Calculated properties

MnTaB2 (#38) | DFT-PBEsol | volume 9.7 Å³/atom